DFT results

crystal  symmetry  system  theory  remark  result
Li3 Ni2 O6 Sb1  C2/m  Liᵢ×, 36-atom supercell, referenced to the pure elements  hybrid DFT (HSE06)  doubtful: it includes the strain energy of another functional's geometry  formation energy 1.07 eV
ZnIn6SiN8  P-42m  Al substituting for Si, 1 in 4  hybrid DFT (HSE06)  -  calculated widest gap near the Fermi level 0.792 eV; calculated gap between filled and empty levels 0.000 eV; largest spin moment on one atom 0.094 μB
Hf1 Mg1 Ni1 Zn1  F4̄3m  (110) surface plane, 6.7-Å-thick slab  hybrid DFT (HSE06)  doubtful: it includes the strain energy of another functional's geometry  surface energy 1.55 J/m²
Li3TaSSe3  R3m  neutral F interstitial, 32-atom cell  hybrid DFT (HSE06)  -  calculated widest gap near the Fermi level 2.815 eV; calculated gap between filled and empty levels 0.501 eV; net spin moment of the cell 1 μB; largest spin moment on one atom 0.272 μB